{"compound": "bare amorphous InGaZnO4", "system": "surface In atom (bonded to 3 O, and to C of the adsorbate; 0.6 Å below the adsorbate-free surface's top heavy atom) beside reacted AlMe3 (split into C2H6Al (on O and Zn) and CH3 (on In)), coverage 0.86 per nm²", "method": "HSE06 ΔSCF on r2SCAN+rVV10 geometries", "remark": "its lab check passed, but had no case like this; one small patch, and a learned potential made the glass; other products may be lower", "core-level In 3d5/2 binding-energy shift (relative to the substrate's own line) [eV]": -0.37}